We ran r²SCAN+rVV10 on IrMnSb₆ [C2/m] and found that its density of states at the Fermi level with spin-orbit coupling is 0.34 per eV per atom.